According to SCAN+rVV10, Sr3MgSe2S2 (space group P4mm, No. 99) (4 + 4 superlattice) (remark: doubtful: the result may have an error that comes from the set-up or the analysis) has a mean electron effective mass of 0.45 m_e. At the rSCAN level, SrCu2O2 (space group I4_1/amd, No. 141) (remark: doubtful: the result may owe much to the strain of another method's geometry) shows a mean electron effective mass of 1.26 m_e. According to r2SCAN meta-GGA, Sr3Ca3SeTeS4 (space group C2, No. 5) (2 + 2 superlattice) (remark: doubtful) has a mean electron effective mass of 0.41 m_e. According to r2SCAN meta-GGA, Cs2Au2TeSe (space group Amm2, No. 38) (1 + 1 superlattice) has a mean electron effective mass of 0.42 m_e. According to DFT (PBEsol), B2AsP (space group Pmc2_1, No. 26) has a mean electron effective mass of 0.30 m_e. According to GLLB-SC, chalcopyrite-type zinc tin phosphide has a mean electron effective mass of 0.10 m_e. According to r2SCAN meta-GGA, Ga4P2SbAs (space group Pm, No. 6) (2 + 2 superlattice) has a mean electron effective mass of 0.17 m_e. According to r2SCAN meta-GGA, MnWO4 (space group P2/c) (remark: not the ground state; doubtful) has a mean electron effective mass of 2.48 m_e. According to MS-PBEl, cadmium cyanamide (space group R-3m, No. 166) (remark: doubtful) has a mean electron effective mass of 0.72 m_e. According to r2SCAN meta-GGA, Ba2HFI2 (space group P-4m2, No. 115) (1 + 1 superlattice) has a mean electron effective mass of 0.53 m_e. At the r2SCAN meta-GGA level, Cs2Pb2AsP (space group R3m) (2 + 2 superlattice) shows a mean electron effective mass of 0.41 m_e. At the r2SCAN+rVV10 level, PbO (space group Pmn21) (remark: doubtful) shows a mean electron effective mass of 0.31 m_e. At the DFT-LDA level, CdHgC2N4 (space group P-3m1, No. 164) (3 + 3 superlattice) shows a mean electron effective mass of 0.92 m_e. According to TPSS, AlGaTe3 (space group Imm2, No. 44) (1 + 1 superlattice) has a mean electron effective mass of 0.35 m_e. According to r2SCAN meta-GGA, Ga2Se2S (space group I41md) has a mean electron effective mass of 0.24 m_e. At the DFT (PBEsol) level, BaSrMg2P2H2 (space group P3m1, No. 156) (1 + 1 superlattice) shows a mean electron effective mass of 0.33 m_e.